Calculated properties

DFT-PBE gives Y3InN4 (R-3m) (+2.4% biaxial strain in the (0001) plane, other dimensions held) an energy relative to the unstrained cell of 19.43 meV/atom and a mean in-plane stress, positive in tension of 8.601 GPa.
rigid-ion Morse (force field) gives tetragonal ZrO₂ (under biaxial strain of -1% in the (001) plane) (remark: doubtful) an energy relative to the unstrained cell of 5.264 meV/atom and a mean in-plane stress, positive in tension of -7.798 GPa.
DFT-PBEsol gives NbTaLi₂O₆ (Amm2) ((100) in-plane biaxial strain of +1.5%, no out-of-plane cell relaxation) an energy relative to the unstrained cell of 2.017 meV/atom and a mean in-plane stress, positive in tension of 1.909 GPa.
PET-OMAD-S (machine-learned potential) gives TeSe₂ (P4₃2₁2) ((110) in-plane biaxial strain of +2%, no out-of-plane cell relaxation) an energy relative to the unstrained cell of 4.841 meV/atom and a mean in-plane stress, positive in tension of 1.267 GPa.
EAM (force field) predicts that Cu₃AgCo (Imm2) ([010] axis strained uniaxially by -1.5%) (remark: doubtful: it relaxed to a cell whose proportions differ from the given one's by over 8%) has an energy relative to the unstrained cell of 0.233 meV/atom and a uniaxial stress, positive in tension of -0.373 GPa.
GFN1-xTB (tight binding) gives Ge₂Si₃ (R3̄m) (under biaxial strain of +4.5% in the (112̄0) plane) an energy relative to the unstrained cell of 40.66 meV/atom and a mean in-plane stress, positive in tension of 5.778 GPa.
PET-MAD-S 1.6+D3(BJ) (machine-learned potential) gives InAlPAs (Pmm2) (+1.2% biaxial strain in the (001) plane) an energy relative to the unstrained cell of 1.987 meV/atom and a mean in-plane stress, positive in tension of 1.099 GPa.
PET-OMat-S (machine-learned potential) predicts that PbSnGe₂Si₁₆ (Pm) (under biaxial strain of +3% in the (001) plane) has an energy relative to the unstrained cell of 19.74 meV/atom and a mean in-plane stress, positive in tension of 4.436 GPa.
DFT-PBEsol gives cubic spinel Ge₃N₄ (under biaxial strain of +1.5% in the (001) plane) an energy relative to the unstrained cell of 5.408 meV/atom and a mean in-plane stress, positive in tension of 5.628 GPa.
CHGNet 0.3.0 (machine-learned potential) predicts that Zn₅NiO₆ (P3m1) (under biaxial strain of +2% in the (0001) plane) has an energy relative to the unstrained cell of 5.130 meV/atom and a mean in-plane stress, positive in tension of 3.172 GPa.
MACE-MPA-0 (machine-learned potential) predicts that RuRh2CoAl4 (P4mm) (-1.5% biaxial strain in the (001) plane) has an energy relative to the unstrained cell of 7.013 meV/atom and a mean in-plane stress, positive in tension of -5.745 GPa.
PET-MAD-S 1.6 (machine-learned potential) gives A15 Mo3Ga (Pm-3n) (+2% biaxial strain in the (001) plane, other dimensions held) an energy relative to the unstrained cell of 17.02 meV/atom and a mean in-plane stress, positive in tension of 9.091 GPa.
DFT-PBEsol gives NiAs-type MoN (under biaxial strain of -2.4% in the (101̄0) plane) (remark: doubtful) an energy relative to the unstrained cell of 29.72 meV/atom.
SevenNet-0 (machine-learned potential) predicts that NbTaO₅ (Pmn2₁) (under biaxial strain of +1.5% in the (001) plane) has an energy relative to the unstrained cell of 4.378 meV/atom and a mean in-plane stress, positive in tension of 3.128 GPa.
DFT-PBEsol predicts that Nb₂TaP₃ (Cm) (-4.5% [010] uniaxial strain, lateral dimensions fixed) has an energy relative to the unstrained cell of 39.76 meV/atom and a uniaxial stress, positive in tension of -18.18 GPa.
MACE-MPA-0 (machine-learned potential) predicts that IrTi₇Si₈ (Pm) (under biaxial strain of -0.5% in the (001) plane) has an energy relative to the unstrained cell of 0.489 meV/atom and a mean in-plane stress, positive in tension of -1.077 GPa.
DFT-PBEsol predicts that Al₃InO₆ (R3) (under biaxial strain of -1% in the (0001) plane) has an energy relative to the unstrained cell of 3.207 meV/atom and a mean in-plane stress, positive in tension of -5.143 GPa.
SevenNet-0 (machine-learned potential) gives V2RuCoSi2 (R-3m) (-1.5% biaxial strain in the (0001) plane, other dimensions held) an energy relative to the unstrained cell of 7.050 meV/atom and a mean in-plane stress, positive in tension of -5.216 GPa.
DFT-r2SCAN gives GaInN₂ (P3m1) (under biaxial strain of +3% in the (112̄0) plane) an energy relative to the unstrained cell of 22.40 meV/atom and a mean in-plane stress, positive in tension of 8.886 GPa.
PET-OMat-S (machine-learned potential) gives a 2D form of VSSe (under an in-plane biaxial strain of -0.5%) an energy relative to the unstrained cell of 0.474 meV/atom and a mean in-plane stress, positive in tension of -0.495 N/m.
PET-OMAD-S+D3(BJ) (machine-learned potential) gives SnZrS₄ (P2/m) ([001] axis strained uniaxially by +2%) an energy relative to the unstrained cell of 2.510 meV/atom and a uniaxial stress, positive in tension of 1.923 GPa.
rigid-ion Morse (force field) predicts that SnSi3O8 (Cmmm) (+3.38% shear strain between [010] and [001]) has an energy relative to the unstrained cell of 1.025 meV/atom and a shear stress of 1.762 GPa.
SevenNet-l3i5 (machine-learned potential) predicts that ZnCdLi₂F₆ (R3) (under biaxial strain of -1.5% in the (112̄0) plane) has an energy relative to the unstrained cell of 1.484 meV/atom and a mean in-plane stress, positive in tension of -1.373 GPa.
SevenNet-0 (machine-learned potential) predicts that Ga (Cmce) (-2.4% biaxial strain in the (001) plane) (remark: doubtful: it relaxed to a cell whose proportions differ from the given one's by over 8%) has an energy relative to the unstrained cell of 2.782 meV/atom and a mean in-plane stress, positive in tension of -0.917 GPa.